First-principles data

Q: What does MACE-MPA-0 (machine-learned potential) give for a Cu2Sb-type manganese aluminum germanide(100) slab (3.8 Å thick film)?
A: The surface energy σ is 1.31 J/m2.

Task: estimate the B3LYP result for the (11-20) surface of rhombohedral Al4C3 (space group R-3m) (8.3 Å film).
Answer: electron affinity (EA) 3.10 eV

Q: What does DFT-PBEsol give for an ordered PbTe$_{0.5}$S$_{0.5}$(11$\bar{2}$0) slab (space group R$\bar{3}$m) (8.7 Å thick film)?
A: The electron affinity (EA) is 3.67 eV.

Q: What does DFT (r2SCAN) give for the (100) surface of Hf2Al3 (space group Fdd2) (4.7 Å film)?
A: The E$_{vac}$ − E$_F$ is 4.41 eV.

Task: estimate the DFT-PBEsol result for Lu4O3S3 (space group Pm).
Answer: atomic volume 17.4 Å^3/atom

Q: What does DFT-PBEsol give for a SnLi$_2$N$_2$(10$\bar{1}$1) slab (space group P$\bar{3}$m1) (10.0 Å thick film)?
A: The calculated energy band gap is 0.78 eV.

Task: estimate the MACE-MPA-0 (machine-learned potential) result for Mg substituting for Ag in AgSbTe2 (space group R-3m) (1 in 7).
Answer: energy of substitution -1.15 eV

Q: What does vdW-DF-cx give for Pt$_3$PdGe$_2$Si$_2$ (space group Pm)?
A: The calculated energy band gap is 0.00 eV.